1. Mg2H2O3, 2D sheet, biaxially strained in plane by +0.75%: DFT-PBEsol CBM depth below vacuum 1.03 eV
2. Ge3Si3P4As2, 2D sheet: DFT-PBE CBM depth below vacuum 3.71 eV
3. In3Ga5Se8, 2D sheet, biaxially strained in plane by -2%: HSE06@PBE (remark: doubtful) CBM depth below vacuum 3.32 eV
4. Bi2Sb2Te3Se3, 2D sheet, biaxially strained in plane by -1.6%: r2SCAN+D3(BJ) CBM depth below vacuum 4.65 eV
5. Ga3Se2S, 2D sheet: DFT-PBEsol (remark: doubtful) CBM depth below vacuum 3.57 eV
6. GeSb2S4, 2D sheet, biaxially strained in plane by +0.5%: HSE06@PBE (remark: doubtful) CBM depth below vacuum 5.77 eV
7. MgSn2O3, 2D sheet: HSE06@PBE CBM depth below vacuum 2.40 eV
8. Sn3S5Se, sheet: optB88-vdW (remark: doubtful) CBM depth below vacuum 5.45 eV